formula & symmetry & case & functional & remark & result \\
\hline
PtRu & No. 12 & Ni_{Pt} center, 1 in 18 & PBEsol & - & average DOS within approximately ±0.4 eV of the Fermi level 1.032 states/eV per atom \\
W8Ge2GaSi13 & Cm & middle pair & r2SCAN & - & shortest Ga–Ga distance 4.201 angstrom \\
Ga2NiSc6 & No. 189 & - & PBEsol & - & average DOS within approximately ±0.4 eV of the Fermi level 1.297 states/eV per atom; spin polarization near the Fermi level 5.15 %; largest on-site spin moment 0.177 Bohr magnetons \\
MnTi7V4Zr4 & No. 107 & - & MACE-MPA-0 (machine-learned potential) & - & Hill-averaged shear modulus GH 33.12 GPa; VRH-averaged elastic modulus E 89.60 GPa; maximum zone-centre phonon frequency ω_max of the modelled cell 216.8 cm-1; Poisson's ratio (Hill) 0.353; polycrystalline longitudinal elastic wave velocity vl 5.019 km/s; transverse acoustic velocity vT in polycrystalline form 2.393 km/s \\
WCl3Br & C2/m & Te substituting for Br, 1 in 6 & HISS & doubtful & net spin magnetisation per cell 1 Bohr magnetons \\
PbSSeSn(11-20) & No. 160 & 4.2 Å film & PBEsol & doubtful: the cells may differ in a second way, such as a distortion that only some of them made, so their differences needn't come from the stated change & conduction band minimum below the vacuum level 3.37 eV \\
Rh6TaTi9 & No. 8 & far pair & LDA & - & average DOS within approximately ±0.4 eV of the Fermi level 0.894 states/eV per atom \\
Hf2N5VZr2(110) & No. 12 & 11.9 Å film & r2SCAN & doubtful & computed band gap Eg 0.00 eV \\
Cr4Fe5 & No. 139 & - & PET-OMat-S (machine-learned potential) & without LO-TO splitting & highest phonon wavenumber at q = 0 (without LO–TO splitting) 315 cm-1 \\
B11 AuTi & - & Fe_{Ti} center, 1 in 16 & r2SCAN+rVV10 & - & average DOS within approximately ±0.4 eV of the Fermi level 0.573 states/eV per atom; spin polarization near the Fermi level 6.92 %; net spin magnetisation per cell 3.64 Bohr magnetons; largest on-site spin moment 3.215 Bohr magnetons \\
Co3FeGe(010) & No. 63 & 14.1 Å film & r2SCAN & - & surface formation energy 2.88 J m⁻² \\
Hf3S6Se2Ti & No. 8 & two-dimensional structure, 1 layer & r2SCAN+D3(BJ) & - & ionization potential (IP) 6.23 eV \\
Cu2GeHgS2Se2 & No. 5 & I_{Se} center, 1 in 8 & LDA & doubtful: it includes the strain energy of another functional's geometry & substitutional energy 0.39 eV \\
Ba7CaPb16 & No. 6 & - & HISS & - & cell volume per atom 37.8 Å³/atom \\
CdCu2GeTe4 & No. 42 & - & PBEsol & - & cell volume per atom 28.0 Å³/atom \\
O2Sc2Sn(100) & No. 139 & 3.6 Å film & LDA & - & surface formation energy 1.11 J m⁻² \\